{"formula": "orthorhombic Si4TaW", "sg": "Cmmm", "case": "uniaxially strained by -2.25% along [001]", "xc": "DFT (LDA)", "density of states within about 0.2 eV of the Fermi level [states/eV per atom]": 0.241}
{"formula": "Ba2BiTaO6", "sg": "P4/mmm", "xc": "DFT (PBE)", "density of states within about 0.2 eV of the Fermi level [states/eV per atom]": 0.092}